Simulation summary

1. (101)-oriented alpha-cristobalite SiO2 with 4.9 Q3 Si-OH surface sites per nm², gain peak (mostly the O-H stretch of OH bonded to Si) in the infrared difference spectrum (after less before, reacting groups only, field normal to the surface, 20 cm-1 line width) of the step O-HfCl3* + glycol → O-HfCl2(OCH2CH2OH)* + HCl (earlier: HfCl4 binds at O-H and loses Cl as HCl), supercell cross-section 1.6 nm²: r2SCAN+rVV10 (remark: not checked against measurements; the product may have lower forms) IR intensity gained per cell (single-line equivalent at equal height) 6.6 km/mol
2. amorphous HfO2 with 6.7 OH per nm², gain peak (mostly the O-H stretch of weakly hydrogen-bonded OH bonded to two Hf) in the infrared difference spectrum (after less before, reacting groups only, field normal to the surface, 20 cm-1 line width) of the step O-H* + SiMe3(NMe2) → O-SiMe3* + HNMe2, 1.2 nm² cell: r2SCAN+rVV10 (remark: not checked against measurements; one small patch, and a learned potential made the glass; the product may have lower forms) IR intensity gained per cell (single-line equivalent at equal height) 120 km/mol
3. bare silicon (001) surface with a 2×1 reconstruction, gain peak (mostly the antisymmetric Ge-H stretch of GeH2 bonded to two Ge) in the infrared difference spectrum (after less before, reacting groups only, field normal to the surface, 20 cm-1 line width) of the step Ge2H6(g) → Ge2H5* + H* (at the two atoms of one dimer (bare Si and bare Ge)), supercell cross-section 2.4 nm²: r2SCAN+rVV10 (remark: not checked against measurements; the product may have lower forms) IR intensity gained per cell (single-line equivalent at equal height) 58 km/mol